Simulation summary

crystal, method, specific interface energy γ_i [J m-2]
Ru2Si/indium phosphide (110) interface, r²SCAN, 0.94
scandium monoselenide/aluminum antimonide (001) interface, r²SCAN, 0.16
hafnium carbide/SiGe(110) interface, r²SCAN, 0.95
Zr2Pd/cadmium selenide (0001) interface, r²SCAN, -0.39
Zr5Si3/beryllium telluride (110) interface, r²SCAN, 0.12
PtIn2/aluminum antimonide (001) interface, r²SCAN, 0.23
VB on AlGaAs2(001), r²SCAN, 2.32
ZrNi2Ga on AlN(0001), r²SCAN, 1.72
niobium dihydride/6H-SiC(0001) interface, r²SCAN, 1.34
scandium diboride/α-Ga2O3(0001) interface, r²SCAN, -3.12
niobium diboride/InAlP2(001) interface, r²SCAN, 1.03
NbCr2/InAlP2(001) interface, r²SCAN, 0.11